Simulation summary

DFT (LDA) predicts that a 2D form of monoclinic TiSnPtS₆ [Cm, no. 8] (layer count 1) has an electron affinity of 5.50 eV.
rMGGAC predicts that the (112̄0) facet of rhombohedral FrCrSe₂ [R3m, no. 160] (7.7 Å thick film) (remark: doubtful) has an electron affinity of 1.80 eV.
HISS predicts that the (100) facet of orthorhombic CsBi₂F₇ [Cmmm, no. 65] (14.5 Å thick film) has an electron affinity of 2.41 eV.
DFT (r2SCAN) predicts that the (010) facet of orthorhombic Cs₂PdBi₂ [Cmcm, no. 63] (22.7 Å thick film) has an electron affinity of 1.68 eV.
DFT (LDA) predicts that a 2D form of orthorhombic ordered W₀.₅Mo₀.₅Se₀.₅Te₁.₅ [Pmn2₁, no. 31] (2 monolayers) (remark: doubtful) has an electron affinity of 4.42 eV.
HSEsol gives the (112̄0) facet of rhombohedral ordered Mg₀.₂₅Hg₀.₇₅Te [R3m, no. 160] (11.5 Å thick film) an electron affinity of 4.23 eV.
TASK gives the (001) facet of cubic thallous chloride [Fm3̄m, no. 225] (19.0 Å thick film) an electron affinity of 1.04 eV.
HISS predicts that the (100) surface of LaSeCl [Pnma] (18.8 Å film) has an electron affinity of 4.36 eV.
HLE17 gives the (010) surface of ZnMoO4 [P21/c] (10.2 Å film) an electron affinity of 5.65 eV.
DFT (LDA) predicts that the (010) facet of monoclinic sodium cyanamide [C2/m, no. 12] (14.8 Å thick film) has an electron affinity of 1.95 eV.
DFT (r2SCAN) gives the (110) facet of TiNiGe half-Heusler (9.9 Å thick film) an electron affinity of 4.15 eV.
sX-LDA predicts that the (101̄0) facet of trigonal K₂Mg₂Si₂O₇ [P3̄1m, no. 162] (13.2 Å thick film) has an electron affinity of 0.83 eV.
hybrid DFT (HSE06) gives the (112̄0) facet of rhombohedral LuTlS₂ [R3̄m, no. 166] (5.8 Å thick film) an electron affinity of 2.84 eV.
hybrid DFT (HSE06) predicts that the (100) facet of triclinic BaAgF₅ [P1̄, no. 2] (8.3 Å thick film) has an electron affinity of 5.15 eV.
DFT-PBEsol gives the (100) facet of monoclinic Ge₅Si [C2/m, no. 12] (slab thickness 11.9 Å, H-passivated) an electron affinity of 3.52 eV.
MS-B86bl predicts that the (010) surface of InAl4As3Sb2 [Cm] (4.2 Å film) has an electron affinity of 3.49 eV.